| formula | space group | system | theory | remark | result | measured |
|---|---|---|---|---|---|---|
| ordered CuAlSe₁.₅Te₀.₅ | C2 | - | PBEsol | - | energy of formation -0.5 eV/atom | - |
| tellurium | P3₁21 | Sn_Te, substitution level 1/27 | HSE06 | - | calculated widest gap near the Fermi level 0.262 eV; calculated gap between filled and empty levels 0.000 eV | undoped Te (P3121): band gap 0.33 eV (0 K) |
| germanium diiodide | P6₃mc | Au_Ge, substitution level 1/8 | r2SCAN+rVV10 | - | net spin moment of the cell 1 μB; largest spin moment on one atom 0.282 μB | - |
| M-type GdTaO4 | C2/c | (110) surface, 14.4 Å film | HSEsol | - | ionization energy 6.2 eV | - |
| tantalum ruthenium silicide (TaRu₃Si₂) | P4/mmm | neutral Cᵢ, 24 atoms per supercell | r2SCAN+SOC | - | density of states within about 0.4 eV of the Fermi level 0.336 states/eV per atom | - |
| barium uranium silver sulfide (Ba₃UAgS₆) | R3̄c | - | TASK | doubtful | calculated widest gap near the Fermi level 1.254 eV | - |
| calcium scandate | I4₁/amd | Se_O, substitution level 1/16 | vdW-DF2 | - | calculated widest gap near the Fermi level 2.603 eV; calculated gap between filled and empty levels 2.603 eV | - |
| AsClTe | P6₃mc | - | rVV10 | without LO-TO splitting | top optical phonon 244 cm-1 | - |
| tin platinum sulfide (SnPt₃S₈) | P3̄m1 | - | rVV10 | - | hole mass (harmonic mean over directions) 0.550 m_e; shear modulus (Hill average) 30.69 GPa; Young's modulus (Hill average) 75.99 GPa; elastic constant C11 170.8 GPa; elastic constant C12 47.67 GPa; elastic constant C13 27.41 GPa | - |
| MgYZn intermetallic | P6̄2m | (101̄0) surface plane, 6.4 Å slab | r²SCAN | - | work function 3.1 eV | - |
| nickel selenide (Ni₂Se₃) | R3̄c | (0001) surface plane, 13.0 Å slab | vdW-DF3-opt1 | - | work function 5.3 eV | - |
| Mg₆IrZn intermetallic | I4/mmm | Cu_Zn, substitution level 1/9 | optB88-vdW | - | density of states within about 0.4 eV of the Fermi level 0.296 states/eV per atom | - |
| CuSn2GaO4 | C2/m | F substituting for O (next to 1 Ga and 3 Sn), 1 in 16 | r²SCAN | - | lattice constant a 11.89 Å; lattice constant b 3.171 Å; lattice constant c 6.113 Å; mean distance from the doped site to its 4 nearest neighbours 2.344 Å; change in volume per atom -0.816 % | - |
| magnesium vanadium oxide (MgVO₃) | Cmcm | Ga_Mg, substitution level 1/6 | r²SCAN | - | lattice constant a 5.247 Å; lattice constant b 10.08 Å; lattice constant c 5.245 Å; mean distance from the doped site to its 5 nearest neighbours 1.936 Å; change in volume per atom 0.014 % | - |
| TaCo₄Al₅ intermetallic | P4/mmm | (110) surface plane, 6.0 Å slab | r²SCAN | - | density of states within about 0.2 eV of the Fermi level 0.824 states/eV per atom | - |
| barium palladium tin antimonide (Ba₂Pd₆SnSb) | C2/m | neutral V_Pd (site 1 of 2), 30 atoms per supercell | GAM | - | density of states within about 0.4 eV of the Fermi level 0.449 states/eV per atom | - |
| V₄CrMn intermetallic | P4/mmm | - | r²SCAN | - | density of states within about 0.4 eV of the Fermi level 0.857 states/eV per atom | - |
| cesium lanthanum telluride (CsLaTe₂) | R3m | (112̄0) surface plane, 9.3 Å slab | PBEsol+D3(BJ) | - | electron affinity 2.4 eV | - |
| ordered Mg₀.₅Zn₀.₅Se₀.₇₅Te₀.₂₅(010) surface | Cm | 8.3 Å slab | MACE-MPA-0 (machine-learned potential) | - | surface energy 0.3 J/m2 | - |
| ZrGe2Si3N8 | Imm2 | O substituting for N (next to 1 Ge and 3 Si), 1 in 16 | r2SCAN+rVV10 | doubtful: it includes the strain energy of another functional's geometry | substitution energy -0.9 eV | - |
| nickel cobaltite | I4₁/amd | Pt_Ni, substitution level 1/4 | PBEsol | - | lattice constant a 5.647 Å; lattice constant c 8.136 Å; mean distance from the doped site to its 4 nearest neighbours 2.034 Å; change in volume per atom 2.517 % | - |
| lanthanum iridium rhodium silicide (La₂Ir₃RhSi₄) | C222 | - | LDA | - | density of states within about 0.4 eV of the Fermi level 0.439 states/eV per atom | - |
| V2FeNiSn2 | I-42d | neutral Sn-on-V antisite, 24-atom cell | PBEsol | - | mean outward shift of the defect site's first shell of neighbours 0.059 Å; largest shift of a host atom 0.104 Å | - |
| NbRu₅Al₄ intermetallic | P4/mmm | (110) surface plane, 8.6 Å slab | r2SCAN+D3(BJ)-ATM | - | work function 4.7 eV | - |